a-InGaZnO4 obtained at a quenching rate of 3 K ps⁻¹, O atom (bonded to 1 Ga and 2 Zn; 3.12 Å from the defect) at an O vacancy holding one H (charge +1; as H on metal; the missing O was bonded to 1 In and 2 Ga; nearest metals Ga at 1.5 Å, Ga at 2.0 Å, In at 2.5 Å, In at 3.2 Å and Ga at 3.6 Å) by r2SCAN (remark: such values missed their lab check; a learned potential made the glass; includes a lasting rearrangement of the glass) -> electric quadrupole coupling constant C_Q of the O-17 nucleus 4.71 MHz, η (EFG) 0.31
cubic indium oxide, nitrogen–silicon complex (NO–SiIn), charge +3, spin 1/2, on the In site with 6 O at a mean 2.19 Å, about C1 symmetry, nucleus: O with 1 Si at 1.82 Å and 3 In at 2.20 to 2.33 Å, 2.7 Å from the atom with the most spin by HSE06 -> ¹⁷O A-tensor eigenvalue of smallest magnitude -6.46 MHz, oxygen-17 hyperfine interaction tensor eigenvalue with the middle absolute value -6.54 MHz, ¹⁷O HFC principal value Aii (greatest in magnitude) -19.6 MHz, core contribution to the ¹⁷O Fermi contact term 3.36 MHz
V_O near the a-HfO2/a-Al2O3 interface, 5.2 Å into the amorphous HfO2 from interface 2, at a site bonded to 4 Hf by TASK (remark: one site in one model; a metastable level in HSE06; a lower structure may be missing; the same calculation in HSE06 missed its lab check) -> thermodynamic transition level ε(+2/+1) relative to the valence band maximum of amorphous HfO2 3.51 eV
hexagonal lanthanum oxide, hydrogen interstitial (H_{i}), charge -1 by r2SCAN (remark: such values missed their lab check) -> initial-state O 1s core-level binding-energy shift relative to the perfect crystal, averaged over 6 atoms 2.6 Å from the defect center -0.09 eV, initial-state O 1s core-level binding-energy shift relative to the perfect crystal, averaged over 2 atoms 3.0 Å from the defect center -0.01 eV, initial-state O 1s core-level binding-energy shift relative to the perfect crystal, averaged over 2 atoms 4.6 Å from the defect center -0.13 eV
gaseous ZnMeF⁻, doublet, anion of: fluoro(methyl)zinc by ωB97X-D3(BJ) (remark: the ion is at best metastable) -> Hirshfeld charge on Zn -0.06 e, methyl ligand Hirshfeld charge q(Me) -0.43 e, Hirshfeld charge on F -0.51 e, Hirshfeld spin population on the Zn atom 0.77, Hirshfeld spin population of the methyl group 0.19, Hirshfeld spin population on the F atom 0.04
cubic boron arsenide, nitrogen dopant on an arsenic site (NAs) by DD-RSH-CAM (remark: a charge may not be stable) -> max. stable charge state q 0.00 e, lowest value of q among the stable charge states -1 e
a-HfO2 (6.7 OH/nm²), reaction O-[C6H11]* + Ru(EtCp)2 → O-Ru(EtCp)* + [C6H11]EtCp (Ru(EtCp)2 = bis(ethylcyclopentadienyl)ruthenium) at a full inhibitor layer of 3-hexyne (bound by hexyne + H* → C6H11*; 2.5 per nm²), 1.19 nm² cell, gas at 10 Pa by transition-state theory on HSE06-D3(BJ)//r2SCAN+rVV10 (remark: not checked against measurements; an unconfirmed saddle; one patch of a glass that a learned potential made; the separated products may be too high; with estimated vibrations) -> log10 of the net rate per site in s⁻¹ at 150 °C, for this reaction in the absence of competing ones -41.5, log10 of the net rate per site in s⁻¹ at 250 °C, for this reaction in the absence of competing ones -33.9, log10 of the net rate per site in s⁻¹ at 350 °C, for this reaction in the absence of competing ones -28.8
otherwise H-covered Ge(111), reaction CH3* + H* → CH4(g) (recombinative desorption) at two neighbouring top atoms (Ge-CH3 and Ge-H), 1.25 nm² cell by rev-vdW-DF2//r2SCAN+rVV10 (remark: not checked against measurements) -> reaction energy to the separated products 0.88 eV, energy change of reaction up to the adsorbed products 0.73 eV, E_des of the gaseous product 0.15 eV